DFT results

| formula | space group | case | theory | remark | result |
|---|---|---|---|---|---|
| rhombohedral InAlPSb | R3m | - | GGA-PBEsol | - | atomic volume 27 Å^3/atom |
| Hf2Mo | I4/mmm | on the lattice of Nb2Mo | GGA-PBEsol | - | DOS near EF (about ±0.2 eV) 1.328 states/eV per atom; average electron speed at the Fermi level 3.773 10⁵ m/s; ħω_p (directional average) 6.092 eV; basal-plane Drude plasma energy ħω_p 6.558 eV; c-axis Drude plasma frequency 5.034 eV; direction-averaged ρλ 6.120 10⁻¹⁶ Ω m² |
| TaNbSb2O10 | Amm2 | - | N12 | - | CBM effective mass 1.04 m₀ |
| trigonal In3Sb2 | P-3m1 | - | LDA (VWN) | - | DOS near EF (about ±0.2 eV) 0.356 states/eV per atom |
| tetragonal YVO4 | I4_1/amd | -4.5% biaxial strain in the (001) plane | r²SCAN | - | strain perpendicular to the (001) plane 3.144 % |
| tetragonal TaFe2Rh | I4/mmm | on the lattice of CrFe2Rh | r²SCAN | doubtful | wavenumber of the lowest-lying optical phonon at the Brillouin zone centre (negative if imaginary) 141.0 cm⁻¹ |
| hexagonal Zr3PtCu2Zn3 | P-62m | - | r²SCAN | doubtful: it relaxed to a cell whose proportions differ from the given one's by over 8% | DOS near EF (about ±0.2 eV) 0.854 states/eV per atom |
| tetragonal SrFeRhP2 | I-4m2 | - | MACE-MPA-0 (machine-learned potential) | - | atomic volume 18 Å^3/atom |